Calculated properties

Ni2SrP2 (space group I4/mmm, #139) was studied in r2SCAN, where its rms Fermi velocity equals 5.11 10⁵ m/s, its a-axis plasma energy ħω_p equals 5.58 eV, its Drude plasma frequency for E ∥ b equals 5.58 eV, its ħω_p,c equals 3.05 eV and its ratio of the second-smallest to the smallest plasma frequency equals 1.8.

IrBi6O12 (space group R-3, #148) was studied in r2SCAN, where its computed bandgap equals 0.63 eV.

Within r²SCAN+U, Ni4ZnO5 (space group I4/m, #87) is found to have a cell volume per atom of 9.3 Å3/atom.

InSbSi2Te6 (space group R3) (temperature: 600, bands: hse06, doping: 19) was studied in Boltzmann transport at a constant relaxation time (r²SCAN's bands fitted to HSE06's, with spin-orbit coupling), where its thermopower at 600 K for 10¹⁹ cm⁻³ hole doping within the constant scattering time approximation equals 499 uV/K, its m*_cond (10¹⁹ holes/cm³, 600 K) equals 1.09 m_0, its p-type complexity factor Nv*K* at 600 K and p = 10¹⁹ cm⁻³ equals 3.3, its p-type power factor maximised over carrier concentration at 600 K for a 10 fs scattering time equals 33.7 μW/(cm K²), its (S²σ)_max for hole doping along the highest-PF axis (CRTA, τ = 10 fs, T = 600 K) equals 39.1 μW/(cm K²) and its thermoelectric power factor (PF) anisotropy ratio, best/worst axis, with hole doping optimised for the best axis (T = 600 K) equals 1.7.